We ran DFT (r2SCAN) on a Pd<sub>Ge</sub> center in germanium (at the measured lattice, charge 0, atom: Pd with 4 Ge at 2.37 to 2.41 Å, part of the defect) (remark: the ground state's spin is unsure) and found that its Bader charge of Pd (ground state) is -0.50 e.
When a Pd<sub>Sc</sub> center in cubic ScAl (space group Pm-3m, No. 221) is calculated with DFT (r2SCAN), the Bader charge of Pd is -2.07 e, the magnetic moment of Pd is 0 μB, the relaxation volume is -7.4 Å³, the shortest Pd-Al distance is 2.67 Å and the shortest Pd-Sc distance is 3.38 Å.
We ran DFT (r2SCAN) on a Pd<sub>Mo</sub> center in orthorhombic dimolybdenum carbide (space group Pbcn, No. 60) and found that its Bader charge of Pd is -0.14 e, its magnetic moment of Pd is 0 μB, its relaxation volume is 0.5 Å³ and its shortest Pd-C distance is 2.12 Å.
We ran DFT (r2SCAN) on Pd migration by the vacancy mechanism in NbC (space group Fm-3m) (on Nb's site, paired with a vacancy of Nb) and found that its Bader charge of Pd (in the lowest state) is 0.46 e, its magnetic moment of Pd (in the lowest state) is 0 μB, its relaxation volume (in the lowest state) is -2.9 Å³ and its shortest Pd-C distance (in the lowest state) is 2.17 Å.
When Pd dopant at an Zr lattice site, cation-plane coherent TB on (111), in cubic zirconium nitride (space group Fm-3m, No. 225) is calculated with DFT (r2SCAN), the Bader charge of Pd (on the site nearest the fault plane) is -0.02 e, the distance from Pd to its nearest atom (on the site nearest the fault plane) is 2.234 Å, the Bader charge of Pd (far from the fault) is 0.04 e, the distance from Pd to its nearest atom (far from the fault) is 2.141 Å and the relaxation volume (far from the fault) is 2.7 Å³.
We ran DFT (r2SCAN) on Pd on Rh's site in RhAl (space group Pm-3m) and found that its Bader charge of Pd is -1.72 e, its magnetic moment of Pd is 0 μB, its relaxation volume is 2.1 Å³, its shortest Pd-Al distance is 2.61 Å and its shortest Pd-Rh distance is 2.98 Å.
When a Pd<sub>Si</sub> center in orthorhombic dinickel silicide (space group Pnma, No. 62) is calculated with DFT (r2SCAN), the Bader charge of Pd is -0.38 e, the magnetic moment of Pd is 0 μB, the relaxation volume is 5.4 Å³, the shortest Pd-Ni distance is 2.44 Å and the shortest Pd-Si distance is 2.83 Å.
When a single additional Pd atom in cubic tantalum carbide (space group Fm-3m, No. 225) (having taken the site of one C, which it pushed off) is calculated with DFT (r2SCAN), the Bader charge of Pd is -0.95 e, the magnetic moment of Pd is 0 μB, the relaxation volume is 22.1 Å³, the shortest Pd-C distance is 2.04 Å and the shortest Pd-Ta distance is 2.47 Å.